{"formula": "CuSO4", "case": "substitutional N impurity at the O site (1-fold site) in a sheet, 1 in 16", "xc": "PBEsol+D3(BJ)", "remark": "not the ground state", "total spin magnetic moment of the cell [μB]": 3, "largest single-site spin moment (m_max) [μB]": 0.505}
{"formula": "rhombohedral perovskite AlBiO3", "case": "substitutional Cu impurity at the Bi site, 1 in 8", "xc": "HSE06", "calculated widest DOS gap near the Fermi level EF [eV]": 2.348, "calculated energy of the lowest unoccupied state relative to the highest occupied state [eV]": 1.228, "total spin magnetic moment of the cell [μB]": 2, "largest single-site spin moment (m_max) [μB]": 0.880}
{"formula": "ZrPbO4", "sg": "I41/a", "case": "(110) surface, 7.4 Å film", "xc": "PBEsol", "VBM depth below vacuum [eV]": 6.27}
{"formula": "chalcopyrite SnCdP2", "case": "substitutional W impurity at the Sn site, 1 in 8", "xc": "r²SCAN", "length of lattice vector a [Å]": 5.917, "lattice constant c [Å]": 11.53, "average nearest-neighbor distance at the 4-coordinate dopant site [Å]": 2.357, "volume change per atom [%]": -1.137}
{"formula": "cubic GaCoRhHf", "sg": "#216", "xc": "OFR2", "DOS near EF (about ±0.4 eV) [states/eV per atom]": 0.354, "spin polarization near EF [%]": 66.68, "largest single-site spin moment (m_max) [μB]": 0.964}
{"formula": "orthorhombic AgLaCaSe3", "sg": "#63", "xc": "PBEsol", "calculated widest DOS gap near the Fermi level EF [eV]": 1.434, "calculated energy of the lowest unoccupied state relative to the highest occupied state [eV]": 1.434}
{"formula": "orthorhombic NiPt3La3", "sg": "#44", "case": "(100) surface plane, 6.0 Å film", "xc": "HSE06", "DOS near EF (about ±0.2 eV) [states/eV per atom]": 0.679}
{"formula": "orthorhombic NbCuK2S4", "sg": "#70", "case": "(100) surface plane, 4.1 Å film", "xc": "PBEsol", "WF [eV]": 3.62}
{"formula": "hexagonal ordered MnAs0.5Sb0.5", "sg": "#187", "case": "substitutional Bi impurity at the Sb site, 16.7% Bi", "xc": "PBEsol", "length of lattice vector a [Å]": 3.741, "lattice constant c [Å]": 5.616, "average nearest-neighbor distance at the 6-coordinate dopant site [Å]": 2.716, "volume change per atom [%]": 1.197}
{"formula": "K2OsBr6", "sg": "C2/m", "case": "(001) surface, 5.9 Å film", "xc": "HSE12", "largest single-site spin moment (m_max) [μB]": 1.522}
{"formula": "hexagonal BiTeCl", "sg": "#186", "case": "atomically thin sheet, 1 layer", "xc": "rev-vdW-DF2", "remark": "doubtful", "EA [eV]": 4.23}
{"formula": "tetragonal CuCo3", "sg": "#123", "xc": "LDA", "net magnetization [μ_B/atom]": 1.11}
{"formula": "tetragonal ordered Cd0.5Hg0.5Te", "sg": "#122", "case": "substitutional Au impurity at the Cd site, 1 in 8", "xc": "PBEsol0", "largest single-site spin moment (m_max) [μB]": 0.254}
{"formula": "hexagonal Al3Ir", "sg": "#194", "case": "substitutional Pd impurity at the Ir site, 12.5% Pd", "xc": "vdW-DF2", "DOS near EF (about ±0.4 eV) [states/eV per atom]": 0.245}
{"formula": "trigonal Ce2N2Se", "sg": "#164", "case": "(11-20) surface plane, 3.9 Å film", "xc": "rev-vdW-DF2", "remark": "doubtful: it includes the strain energy of another functional's geometry", "surface energy [J/m^2]": 1.15}
{"formula": "Sm2O3", "sg": "P-3m1", "xc": "HSE06", "net magnetization [μ_B/atom]": 2.00}